Simulation summary

Compound, Symmetry, Theory, Result
La2IrGe3, "Pmm2, No. 25", r2SCAN, atomic volume 23.2 Å³/atom
NpI3, Cmcm, r2SCAN+rVV10, bulk modulus K 21 GPa
Mn4Co11Ge5, "R-3m, No. 166", r2SCAN, electronic density of states at the Fermi level N(EF) 0.37 per eV per atom
KSr2IO6, "P2_1/c, No. 14", r2SCAN, hole effective mass mh* normal to the (001) plane 6.1 m0; b-axis hole effective mass 6.7 m0; effective hole mass parallel to a 13 m0
Tl2Sn(PO4)2, "P-3, No. 147", r2SCAN, hole eff. mass (ab plane) 3.1 m0; effective mass of holes in the c direction 11 m0
Ca4PdCu, "C2/c, No. 15", r2SCAN, unscreened free-electron (Drude) plasma energy 3.05 eV; lowest bare plasma energy over all polarisations 2.64 eV; energy of the lowest plasmon mode 9.69 eV; quasi-static Q_LSPR (−ε1/ε2) at 633 nm 1.5; solar absorptance αs (opaque) 31 %; T_vis of a 10 nm film 55 %
C11H15N3O7, "P-1, No. 2", r2SCAN+rVV10, distance to the convex hull 352 meV atom⁻¹; cohesive energy 4.60 eV/atom; mass density 1.54 g/cc
ZnMnS2, P3m1, r2SCAN, hole eff. mass (ab plane) 4.2 m0; effective mass of holes in the c direction 2.2 m0